Computed values

| Compound | System | Method | Bond length from Ga to the ligand's phenolic O [Å] | Bond length from Ga to the ligand's carbonyl O [Å] | r_min(Ga–O_water) [Å] | Longest Ga–OH2 bond length [Å] |
|---|---|---|---|---|---|---|
| [Ga(C6H5O3)(H2O)4]2+ in water | octahedral, singlet, ligand bound by 1 carbonyl O and 1 phenolic O; ligand, in any protonation state: maltolate | B3LYP-D4/C-PCM with no outer waters | 1.916 | 1.971 | 2.012 | 2.047 |